First-principles data

crystal & space group & system & theory & remark & highest optical phonon frequency at Γ [cm⁻¹] \\
\hline
B1 Ir1 & P63/mmc & - & GGA-PBEsol & without LO-TO splitting & 665 \\
Al3 Ni5 & Cmmm & -1% equibiaxial strain in (100) & r²SCAN & without LO-TO splitting & 411 \\
Rh2 Ru1 & Immm & - & MACE-MPA-0 (machine-learned potential) & without LO-TO splitting & 179 \\
Pt1 Se4 Sn1 & Imma & - & r²SCAN & without LO-TO splitting & 230 \\
As2 Mn2 Sr1 & I4/mmm & 0.5 GPa & SevenNet-l3i5 (machine-learned potential) & without LO-TO splitting & 221 \\
MgZnS2 & Pna21 & +0.5% biaxial strain in the (001) plane & GGA-PBEsol & without LO-TO splitting & 355 \\
Ti4CdAg & P4/mmm & - & GGA-PBEsol & without LO-TO splitting & 282 \\
La1 O3 Y1 & P-6m2 & - & GGA-PBEsol & without LO-TO splitting & 608 \\
CuAl & Pm-3m & +2.4% biaxial strain in the (001) plane & GGA-PBEsol & without LO-TO splitting & 256 \\
C3 Hf1 Nb1 Ta1 & Imm2 & -1% strain applied along the [100] axis & SevenNet-0 (machine-learned potential) & without LO-TO splitting & 573 \\
beta-MoB & Cmcm & +3.6% equibiaxial strain in (100) & HSE & without LO-TO splitting & 614 \\
Cu1 Mg1 Ni1 Zn1 & F-43m & - & DFT-LDA & without LO-TO splitting & 343 \\
Co1 Fe2 Ir6 & P-31m & - & r²SCAN & doubtful; without LO-TO splitting & 288 \\
Co2 Sn3 & P-3m1 & in the unit cell of Co2In3 & SevenNet-l3i5 (machine-learned potential) & without LO-TO splitting & 176 \\
BaThF6 & Fm-3m & - & r2SCAN+D3(BJ) & without LO-TO splitting & 551 \\
MgHfCoGa & F-43m & - & SevenNet-l3i5 (machine-learned potential) & without LO-TO splitting & 255 \\